Computed values

According to HISS, In4BSb5 (R3m) has a density of states within about 0.2 eV of the Fermi energy of 0.035 states/eV per atom.

According to r²SCAN, Cd1 Pt2 Sr2 (Immm) has an intrinsic resistivity at 300 K of 14.8 μΩ·cm.

At the r²SCAN level, Nb1 Ru2 (I4/mmm) shows a volume of 15.1 A^3/atom.

According to r²SCAN+D3(BJ), Po1 Se4 Te1 (P2/m) has an ω_max(Γ) of the simulation cell of 214.7 cm⁻¹ and a mixing energy relative to TeSe2 and PoSe2 in the R-3m structure of 2.201 meV per atom.